DFT results

crystal; space group; theory; result
RbF·2H2O; Pmc21; r2SCAN+rVV10; "average Bader charge of Rb 0.90 e; average Bader charge of O -1.28 e; average Bader charge of H 0.62 e; average Bader charge of F -0.83 e"
La2Fe2P2N; C2/m; r2SCAN; "average Bader charge of La 1.58 e; average Bader charge of Fe 0.58 e; average Bader charge of P -1.35 e; average Bader charge of N -1.60 e"
CeCrF5 (cerium chromium fluoride); C2/c; r2SCAN+U; "average Bader charge of Ce 2.36 e; average Bader charge of Cr 1.62 e; average Bader charge of F -0.80 e"
lanthanum lutetium oxide; R-3c; r2SCAN; "average Bader charge of La 2.10 e; average Bader charge of Lu 2.16 e; average Bader charge of O -1.42 e"
Co2MoSi; P4/mmm; r2SCAN; "average Bader charge of Co -0.54 e; average Bader charge of Mo 0.49 e; average Bader charge of Si 0.59 e"
Sr2MgPt4Ga3; P-4m2; r2SCAN; "average Bader charge of Sr 1.42 e; average Bader charge of Mg 1.56 e; average Bader charge of Pt -1.37 e; average Bader charge of Ga 0.37 e"
intermetallic TaNi5Pt6; Cmmm; r2SCAN; "average Bader charge of Ta 1.80 e; average Bader charge of Ni 0.32 e; average Bader charge of Pt -0.57 e"
Sc2VTe4; Cm; r2SCAN+rVV10; "average Bader charge of Sc 1.66 e; average Bader charge of V 1.10 e; average Bader charge of Te -1.10 e"
TlZnMoF6 (thallium zinc molybdenum fluoride); Imma; r2SCAN+U; "average Bader charge of Tl 0.90 e; average Bader charge of Zn 1.54 e; average Bader charge of Mo 2.18 e; average Bader charge of F -0.77 e"
C12H13BrO3; P21; r2SCAN+rVV10; "average Bader charge of C 0.19 e; average Bader charge of H 0.09 e; average Bader charge of O -1.13 e; average Bader charge of Br -0.10 e"
intermetallic CaPd3Ga5; Cmcm; r2SCAN; "average Bader charge of Ca 1.48 e; average Bader charge of Pd -0.97 e; average Bader charge of Ga 0.29 e"
intermetallic HfCuGa; P-6m2; r2SCAN; "average Bader charge of Hf 1.55 e; average Bader charge of Cu -0.83 e; average Bader charge of Ga -0.72 e"
KGaZrCl6 (potassium gallium zirconium chloride); P42nm; r2SCAN+rVV10; "average Bader charge of K 0.87 e; average Bader charge of Ga 0.80 e; average Bader charge of Zr 2.46 e; average Bader charge of Cl -0.69 e"
Rb2SrCdI6; R-3; r2SCAN+rVV10; "average Bader charge of Rb 0.85 e; average Bader charge of Sr 1.53 e; average Bader charge of Cd 0.94 e; average Bader charge of I -0.70 e"
A15 V3Pd; -; r2SCAN; "average Bader charge of V 0.62 e; average Bader charge of Pd -1.85 e"
C16H14Cl2N2O2; P21/c; r2SCAN+rVV10; "average Bader charge of C 0.24 e; average Bader charge of H 0.13 e; average Bader charge of O -1.26 e; average Bader charge of N -1.34 e; average Bader charge of Cl -0.25 e"
intermetallic LaZn3In; Cmme; r2SCAN; "average Bader charge of La 1.48 e; average Bader charge of Zn -0.37 e; average Bader charge of In -0.36 e"
Pa3Sb4; I-43d; r2SCAN+rVV10; "average Bader charge of Pa 1.55 e; average Bader charge of Sb -1.16 e"
Bi4GeTe6S; P-3m1; r2SCAN+rVV10; "average Bader charge of Bi 0.85 e; average Bader charge of Ge 0.48 e; average Bader charge of Te -0.48 e; average Bader charge of S -1.00 e"
TaRu3Si2 (tantalum ruthenium silicide); P4/mmm; r2SCAN; "average Bader charge of Ta 1.10 e; average Bader charge of Ru -0.89 e; average Bader charge of Si 0.78 e"
Ba2Ag4Ga3Ge; P-4m2; r2SCAN; "average Bader charge of Ba 1.28 e; average Bader charge of Ag -0.52 e; average Bader charge of Ga -0.03 e; average Bader charge of Ge -0.39 e"
CrRh2Se4 (chromium rhodium selenide); C2/m; r2SCAN; "average Bader charge of Cr 1.16 e; average Bader charge of Rh 0.31 e; average Bader charge of Se -0.44 e"
Ba2LaInTe5 (barium lanthanum indium telluride); Cmc21; r2SCAN+rVV10; "average Bader charge of Ba 1.42 e; average Bader charge of La 1.73 e; average Bader charge of In 0.77 e; average Bader charge of Te -1.07 e"
C2H6AlCl3Te; Pbcm; r2SCAN+rVV10; "average Bader charge of Al 2.37 e; average Bader charge of C -0.37 e; average Bader charge of H 0.09 e; average Bader charge of Te 0.34 e; average Bader charge of Cl -0.83 e"